reaction [FeF5(H2O)]²⁻ + F⁻ ⇌ [FeF6]³⁻ + H2O in aqueous solution
functional: PBE0-D3(BJ)/SMD//B3LYP-D4 with 12 explicit outer waters
remark: the same calculation in ωB97M-V/SMD missed its lab check; the method's mean absolute error on like measurements is 2.2 log units
binding constant expressed as log10 K at 25 °C: -2.6

ligand substitution [Bi(H2O)8]³⁺ + C2H4NO2⁻ → [Bi(C2H5NO2)(OH)(H2O)3]²⁺ + 4 H2O in water, ligand, in any protonation state: glycinate
functional: r²SCAN-D4/SMD//B3LYP-D4 with no outer waters
remark: the same calculation in ωB97M-V/SMD missed its lab check; the method's mean absolute error on like measurements is 8.8 log units
binding constant expressed as log10 K at 25 °C: 19.5

reaction [Pb(NH2OH)(H2O)5]²⁺ + NH2OH ⇌ [Pb(NH2OH)2(H2O)4]²⁺ + H2O in aqueous solution, ligand, in any protonation state: hydroxylamine
functional: r²SCAN-D4/SMD//B3LYP-D4 with 12 explicit outer waters
remark: the same calculation in ωB97M-V/SMD missed its lab check; the method's mean absolute error on like measurements is 1.9 log units
binding constant expressed as log10 K at 25 °C: 0.7

[Mo(H2O)6]³⁺(aq) + H2PO4⁻(aq) ⇌ [Mo(H2PO4)(H2O)5]²⁺(aq) + H2O, ligand, in any protonation state: phosphate
functional: PBE0-D3(BJ)/SMD//B3LYP-D4 with no outer waters
remark: the same calculation in ωB97M-V/SMD missed its lab check; the method's mean absolute error on like measurements is 8.8 log units
binding constant expressed as log10 K at 25 °C: 11.1

the aqueous equilibrium [Ru(H2O)6]³⁺ + C3H5NO2S²⁻ ⇌ [Ru(C3H5NO2S)(H2O)3]⁺ + 3 H2O, ligand, in any protonation state: L-cysteinate
functional: ωB97M-V/C-PCM//B3LYP-D4 with no outer waters
remark: the same calculation in ωB97M-V/SMD missed its lab check
binding constant expressed as log10 K at 25 °C: 72.5

substitution of F⁻ for H2O in [CdF(H2O)5]⁺ to form [CdF2(H2O)4] in aqueous solution
functional: PBE0-D3(BJ)/SMD//B3LYP-D4 with no outer waters
remark: the same calculation in ωB97M-V/SMD missed its lab check; the method's mean absolute error on like measurements is 8.8 log units
binding constant expressed as log10 K at 25 °C: 9.5

reaction [Cu(H2O)4]⁺ + C2H3N ⇌ [Cu(C2H3N)(H2O)3]⁺ + H2O in aqueous solution, ligand, in any protonation state: acetonitrile
functional: r²SCAN-D4/SMD//B3LYP-D4 with no outer waters
remark: the same calculation in ωB97M-V/SMD missed its lab check; the method's mean absolute error on like measurements is 8.8 log units
binding constant expressed as log10 K at 25 °C: 8.3

the aqueous equilibrium [Au(H2O)4]³⁺ + C6H4N3⁻ ⇌ [Au(C6H5N3)(OH)(H2O)2]²⁺ + H2O, ligand, in any protonation state: benzotriazole
functional: LC-ωPBE-D3(BJ)/SMD//B3LYP-D4 with no outer waters
remark: the same calculation in ωB97M-V/SMD missed its lab check; the method's mean absolute error on like measurements is 8.8 log units
binding constant expressed as log10 K at 25 °C: 45.0

the aqueous equilibrium [Zn(H2O)6]²⁺ + C2H3N3 ⇌ [Zn(C2H3N3)(H2O)5]²⁺ + H2O, ligand, in any protonation state: 1,2,4-triazole
functional: PBE0-D3(BJ)/SMD//B3LYP-D4 with 12 explicit outer waters
remark: the same calculation in ωB97M-V/SMD missed its lab check; the method's mean absolute error on like measurements is 2.2 log units
binding constant expressed as log10 K at 25 °C: 3.3

reaction [Cu(C3H4N2)(H2O)5]²⁺ + C3H4N2 ⇌ [Cu(C3H4N2)2(H2O)4]²⁺ + H2O in aqueous solution, ligand, in any protonation state: pyrazole
functional: ωB97M-V/SMD//B3LYP-D4 with 12 explicit outer waters
remark: this method missed its lab check; the method's mean absolute error on like measurements is 1.8 log units
binding constant expressed as log10 K at 25 °C: 4.9
standard reaction Gibbs energy at 25 °C: -27.9 kJ/mol

aqueous-phase ligand substitution [Zn(H2O)6]²⁺ + C7H5N2⁻ → [Zn(C7H6N2)(OH)(H2O)2]⁺ + 3 H2O, ligand, in any protonation state: benzimidazole
functional: ωB97M-V/SMD//B3LYP-D4 with 12 explicit outer waters plus a DLPNO-CCSD(T) correction found without them
remark: the same calculation in ωB97M-V/SMD missed its lab check; the method's mean absolute error on like measurements is 2.3 log units
binding constant expressed as log10 K at 25 °C: 11.9

reaction [Ni(H2O)6]²⁺ + CH2N5⁻ ⇌ [Ni(CH2N5)(H2O)5]⁺ + H2O in aqueous solution, ligand, in any protonation state: 5-aminotetrazolate
functional: ωB97M-V/C-PCM//B3LYP-D4 with no outer waters
remark: the same calculation in ωB97M-V/SMD missed its lab check
binding constant expressed as log10 K at 25 °C: 9.4

the aqueous equilibrium [Au(H2O)4]³⁺ + C5H7O2⁻ ⇌ [Au(C5H7O2)(H2O)3]²⁺ + H2O, ligand, in any protonation state: acetylacetonate
functional: ωB97M-V/SMD//B3LYP-D4 with no outer waters
remark: this method missed its lab check; the method's mean absolute error on like measurements is 8.1 log units; a structure keeps a stray imaginary mode
binding constant expressed as log10 K at 25 °C: 48.1
standard reaction Gibbs energy at 25 °C: -274.4 kJ/mol

ligand substitution [Zn(H2O)6]²⁺ + S2O3²⁻ ⇄ [Zn(S2O3)(H2O)5]⁰ + H2O in aqueous medium, ligand, in any protonation state: thiosulfate
functional: ωB97M-V/SMD//B3LYP-D4 with 12 explicit outer waters plus a DLPNO-CCSD(T) correction found without them
remark: the same calculation in ωB97M-V/SMD missed its lab check; the method's mean absolute error on like measurements is 2.3 log units
binding constant expressed as log10 K at 25 °C: 4.2

aqueous-phase ligand exchange between [ZnCl2(H2O)2] and Cl⁻ yielding [ZnCl3(H2O)]⁻ + H2O
functional: ωB97M-V/SMD//B3LYP-D4 with 12 explicit outer waters plus a DLPNO-CCSD(T) correction found without them
remark: the same calculation in ωB97M-V/SMD missed its lab check; the method's mean absolute error on like measurements is 2.3 log units
binding constant expressed as log10 K at 25 °C: -1.1

ligand substitution [Fe(H2O)6]³⁺ + C3H6NO3⁻ → [Fe(C3H6NO3)(H2O)4]²⁺ + 2 H2O in water, ligand, in any protonation state: L-serinate
functional: ωB97M-V/C-PCM//B3LYP-D4 with no outer waters
remark: the same calculation in ωB97M-V/SMD missed its lab check
binding constant expressed as log10 K at 25 °C: 35.2